Calculated properties

Crystal & Case & Theory & Remark & Anharmonicity-corrected wavenumber (Morse model) [1/cm] \\
\hline
(101) surface of α-cristobalite SiO₂ with 4.9 Q³ silanols/nm² & band of the O-H stretch of weakly hydrogen-bonded OH bonded to Si (the higher in wavenumber of 2 such; one mode per cell) at the reacting site after the step O-SiMe3* + BCl3 → O-BCl2* + SiMe3Cl (earlier: SiMe3(NMe2) binds at O-H and loses NMe2 as HNMe2), lateral cell size 1.6 nm² & r²SCAN+rVV10 & such values missed their lab check in r2SCAN+rVV10; the product may have lower forms; rough for a hydrogen-bonded group & 3633 \\